{"compound": "ScInO3", "space_group": "R32", "method": "DFT (PBE)", "remark": "doubtful", "hole mass (harmonic mean over directions) [m_e]": 1.465}
{"compound": "Al2Ga2PAs3", "space_group": "P-4m2", "method": "DFT (PBEsol)", "hole mass (harmonic mean over directions) [m_e]": 0.193}
{"compound": "SiPS3", "space_group": "Pc", "method": "r2SCAN meta-GGA", "hole mass (harmonic mean over directions) [m_e]": 1.673}
{"compound": "SnSiO4", "space_group": "Imm2", "method": "r2SCAN meta-GGA", "remark": "doubtful", "hole mass (harmonic mean over directions) [m_e]": 2.891}
{"compound": "AlCuCs2Br6", "space_group": "Fm-3m", "method": "r2SCAN meta-GGA", "remark": "doubtful", "hole mass (harmonic mean over directions) [m_e]": 1.164}
{"compound": "In6TeSe2S3", "space_group": "Cm", "system": "[100] axis strained uniaxially by -1.2%", "method": "DFT-LDA", "remark": "doubtful: the gap is so narrow that the bands may be inverted", "hole mass (harmonic mean over directions) [m_e]": 0.093}
{"compound": "Al4GaP5", "space_group": "Imm2", "system": "[010] axis strained uniaxially by -0.5%", "method": "DFT-LDA", "hole mass (harmonic mean over directions) [m_e]": 0.307}
{"compound": "omeiite (OsAs2)", "space_group": "Pnnm", "system": "+0.5% isotropic strain within the (010) plane", "method": "DFT (PBE)", "hole mass (harmonic mean over directions) [m_e]": 1.089, "energy relative to the unstrained cell [meV/atom]": 0.927, "mean in-plane stress, positive in tension [GPa]": 1.834}
{"compound": "ZnCd2MgS4", "space_group": "R3m", "method": "DFT-LDA", "hole mass (harmonic mean over directions) [m_e]": 0.357}
{"compound": "AlGa4P2As3", "space_group": "R3m", "system": "+0.5% isotropic strain within the (0001) plane", "method": "DFT-LDA", "hole mass (harmonic mean over directions) [m_e]": 0.151, "energy relative to the unstrained cell [meV/atom]": 0.560, "mean in-plane stress, positive in tension [GPa]": 0.922}
{"compound": "ScInAl2N4", "space_group": "P4/mmm", "method": "DFT (PBE)", "remark": "doubtful", "hole mass (harmonic mean over directions) [m_e]": 0.473}
{"compound": "MgGeO2", "space_group": "Cmc21", "system": "-0.75% uniaxial strain along [010]", "method": "rev-vdW-DF2", "hole mass (harmonic mean over directions) [m_e]": 0.963, "energy relative to the unstrained cell [meV/atom]": 0.228, "uniaxial stress, positive in tension [GPa]": -0.622}
{"compound": "SnZn2SiO6", "space_group": "R3", "system": "+3% isotropic strain within the (11-20) plane", "method": "GLLB-SC", "remark": "doubtful", "hole mass (harmonic mean over directions) [m_e]": 3.091}
{"compound": "2H delafossite CuYO2", "system": "at 6 GPa", "method": "DFT-LDA", "remark": "doubtful", "hole mass (harmonic mean over directions) [m_e]": 1.787}
{"compound": "NaK4Cl5", "space_group": "C2/m", "system": "-2% isotropic strain within the (001) plane", "method": "DFT (PBE)", "hole mass (harmonic mean over directions) [m_e]": 1.677, "energy relative to the unstrained cell [meV/atom]": 3.801, "mean in-plane stress, positive in tension [GPa]": -0.744}
{"compound": "HgCd5S6", "space_group": "P3m1", "system": "applied [0001]–[11-20] shear of +2.25%", "method": "r2SCAN meta-GGA", "hole mass (harmonic mean over directions) [m_e]": 0.372, "energy relative to the unstrained cell [meV/atom]": 0.584, "shear stress [GPa]": 0.319}
{"compound": "CaSnMoO6", "space_group": "P312", "method": "DFT (PBE)", "remark": "doubtful", "hole mass (harmonic mean over directions) [m_e]": 4.830}
{"compound": "MoNa2O4", "space_group": "Cmcm", "system": "lattice fixed to that of Na2CrO4", "method": "DFT (PBE)", "hole mass (harmonic mean over directions) [m_e]": 1.995}
{"compound": "AlGaO3", "space_group": "R3c", "system": "+3% strain along [0001], no Poisson relaxation", "method": "DFT (PBEsol)", "hole mass (harmonic mean over directions) [m_e]": 1.440, "energy relative to the unstrained cell [meV/atom]": 9.396, "uniaxial stress, positive in tension [GPa]": 11.30}
{"compound": "B4N3P", "space_group": "Cm", "system": "applied [010]–[100] shear of +3.6%", "method": "GFN1-xTB (tight binding)", "hole mass (harmonic mean over directions) [m_e]": 0.545, "energy relative to the unstrained cell [meV/atom]": 6.116, "shear stress [GPa]": 7.316}
{"compound": "SbFeO3", "space_group": "R3m", "system": "[0001] axis strained uniaxially by +1.5%", "method": "r2SCAN meta-GGA", "hole mass (harmonic mean over directions) [m_e]": 1.396, "largest spin moment on one atom [μB]": 3.978, "energy relative to the unstrained cell [meV/atom]": 0.932, "uniaxial stress, positive in tension [GPa]": 1.782}
{"compound": "Cd2HgSeTe2", "space_group": "P3m1", "method": "mBJ", "hole mass (harmonic mean over directions) [m_e]": 0.210}
{"compound": "Pb2KBr5", "space_group": "I4/mcm", "method": "DFT (PBEsol)", "hole mass (harmonic mean over directions) [m_e]": 1.118, "shear modulus (Hill average) [GPa]": 10.60, "Young's modulus (Hill average) [GPa]": 26.78, "elastic constant C11 [GPa]": 39.66, "elastic constant C12 [GPa]": 18.98}
{"compound": "LiNaSb2F12", "space_group": "R-3m", "method": "DFT (PBE)", "remark": "doubtful", "hole mass (harmonic mean over directions) [m_e]": 4.529}